crystal; space group; theory; static powder SHG coefficient [pm/V]; directional maximum of static d_SHG for like polarizations [pm/V]
Al1 O4 Rb1 Ti1; Pmm2; r2SCAN, static, by perturbation theory; 1.77; 2.64